DFT results

Formula & Symmetry & System & Method & Remark & Result & experiment \\
\hline
LiNbO3-type magnesium metastannate & - & - & r2SCAN & - & ε(0) 10.6 & MgSnO3 (phase not stated): static permittivity = 33 (ceramic, 293 K, at 1 MHz) \\
RaAg2S2 & I41/amd & - & r2SCAN & - & modulus of elasticity in shear 12 GPa; elastic modulus (E) 32 GPa & - \\
Sc2Ir2Al & Immm & - & r2SCAN & - & magnetization M 0.00 μB per atom & - \\
Mo3Co3C & Fd-3m & - & r2SCAN & - & max. atomic moment 1.91 Bohr magnetons; volume magnetization μ0M 0.80 T; Fermi-level spin polarization magnitude 13 %; E(lowest non-FM order) − E(FM) 68 meV per magnetic atom & - \\
PtZnGe & F-43m & (111)-oriented surface & r2SCAN & on the Ge side of (111), next to Ge and Pt & activation barrier Ea for O2(ads) dissociation calculated with the r2SCAN functional 0.277 eV; r²SCAN transition state energy for dissociative chemisorption of O2 -0.44 eV; r2SCAN dissociative adsorption energy of O2 (adjacent fragments) -2.53 eV & - \\
barium pentafluoroaluminate & P212121 & - & r²SCAN+U ΔSCF, scaled to measurement & - & estimated energy of the first Ce³⁺ 4f–5d absorption band 4.87 eV & - \\
CrB-type ZrAl & Cmcm & (112) surface & r2SCAN & - & E_surf 1.89 J m⁻² & - \\
wurtzite gallium nitride & P63mc & point defect Ni_i & r²SCAN, against HSE06's band edges & - & defect donor level below the conduction band edge 1.17 eV; deepest defect level measured from the nearest band edge 1.26 eV & - \\
Sr3Pd4Sb4 & Immm & (411)-oriented surface & r2SCAN & - & E_surf 0.66 J m⁻² & - \\
BaCd15Be8O24 & P1 & - & r²SCANh & - & V/N 12.2 Å³ per atom & - \\
Fe5AlSi4 & P4/mmm & - & PBEsol & - & V/N 10.4 Å³ per atom & - \\
Ti2Cr3Si & P63/mmc & (10-12)-oriented surface, spin polarization neglected & r2SCAN & - & E_surf 2.85 J m⁻² & - \\
MnPt6Cu & Fm-3m & (111)-oriented surface & r2SCAN & - & r2SCAN E_ads(CH4, molecular) -0.08 eV & - \\
ordered Hf1.5Ti0.5InC & P3m1 & - & r2SCAN & - & V/N 17.0 Å³ per atom & - \\
CaAl2Se4 & Cccm & (011)-oriented surface & the study of adsorption in HSE06+D4 (starting from r²SCAN's structures) & - & adsorption energy of oxygen from HSE06 with the D4 dispersion correction 1.38 eV; adsorption energy of sulfur from HSE06 with the D4 dispersion correction 0.26 eV; E_ads(O) − E_ads(S) (HSE06+D4) 1.12 eV & - \\
Nb2CSe2 & P-3m1 & - & vdW-DF-cx & - & formation enthalpy -0.87 eV/atom & - \\
Na3LiWO5 & P-1 & - & r2SCAN & - & B0 68 GPa & - \\
Ba2AlGe2 & Ibam & - & r2SCAN & - & formation enthalpy -0.59 eV/atom & - \\
Hf2RhIn & P4/mmm & - & r2SCAN & - & V/N 19.2 Å³ per atom & - \\
Ag2BeSnTe4 & I-42m & - & r2SCAN & - & V/N 30.4 Å³ per atom & - \\
Ca3Sn2O7 & Cmc21 & (100)-oriented surface & r²SCAN+rVV10 & - & electron affinity at the semilocal level 1.66 eV; ionization energy (IE) calculated with a semilocal XC functional 5.20 eV & - \\
ZnHfF6 & R-3 & - & r²SCAN+rVV10 & - & V/N 13.3 Å³ per atom & - \\
KYMnWO6 & P21 & - & r2SCAN & - & magnetization M 0.00 μB per atom & - \\
Sb2SiTe4 & R-3m & - & rev-vdW-DF2 & - & crystallographic density Dx 6.10 g/cc; energy above the lowest-energy combination of other phases 72 meV/atom & - \\